Simulation summary

Compound, Symmetry, Functional, Result, measured
AsLa3S3, "R3c, #161", HSE06, theoretical minimum direct band gap 1.43 eV, -
Zn2Ga2S5, P-4, HSE06, theoretical minimum direct band gap 3.35 eV, -
α-quartz germanium oxide, "P3121, #152", HSE06, theoretical minimum direct band gap 5.53 eV; bandgap calculated with spin–orbit coupling (SOC) 5.48 eV, "band gap = 6.6 eV (hexagonal, quartz type)"
I-copper tungsten selenide, -, HSE06+D3, theoretical minimum direct band gap 2.10 eV; mass per unit volume 6.68 g cm⁻³; decomposition energy ΔEd (compound minus competing phases) 91 meV/atom, -
scandium aluminate perovskite, -, HSE06, theoretical minimum direct band gap 6.74 eV, -
AcRbTe2, "R-3m, #166", HSE06, theoretical minimum direct band gap 2.96 eV, -
Rb2SbF5, Cmcm, HSE06, theoretical minimum direct band gap 6.24 eV, -
LaNaSe4Si, "P21, #4", HSE06, theoretical minimum direct band gap 3.14 eV, -
PbTe3Th, "Pnma, #62", HSE06, theoretical minimum direct band gap 1.76 eV, -
GaO3Rb3, "C2/m, #12", HSE06, theoretical minimum direct band gap 4.09 eV, -
Cd2F6Pd, "Cmce, #64", HSE06, theoretical minimum direct band gap 3.55 eV, -
cesium aluminate (CsAlO2), "Fd-3m, #227", HSE06, theoretical minimum direct band gap 6.15 eV, -
MoSe6W2, "Cmcm, #63", HSE06, theoretical minimum direct band gap 1.59 eV, -
CaCl6Pb, "P312, #149", HSE06, theoretical minimum direct band gap 2.73 eV, -
Cl6Li2Pt, "R-3, #148", HSE06+D3, theoretical minimum direct band gap 3.59 eV; mass per unit volume 3.85 g cm⁻³; decomposition energy ΔEd (compound minus competing phases) -68 meV/atom, -
Br6Cs3Sc, "C2/c, #15", HSE06, theoretical minimum direct band gap 4.65 eV, -